aqueous [Sn(C3H2O4)(OH)]⁻ (distorted trigonal pyramidal, singlet, ligand bound by 2 carboxyl O; ligand, in any protonation state: malonate) was studied in ωB97M-V/SMD//B3LYP-D4 with no outer waters, where its Wiberg bond index (WBI) for Sn–O(carboxyl) equals 0.42 and its WBI(Sn–OH) equals 0.64.